Calculated properties

GGA-PBEsol predicts that ordered Hf0.25Ti0.75O2 (Immm, No. 71) (under biaxial strain of +2.25% in the (001) plane, other dimensions fixed) (remark: doubtful) has an effective mass of electrons of 1.05 m₀.
GLLB-SC gives Al3B5N8 (Cm, No. 8) (ε_[100] = +2%, uniaxial) an effective mass of electrons of 0.43 m₀.